monoclinic K3Np2PuS6 [C2/m, No. 12] by HSE06 -> calculated VBM–CBM gap 1.35 eV
monoclinic Nb2WSeS5 [Cm, No. 8] by HSE06 -> calculated VBM–CBM gap 0.00 eV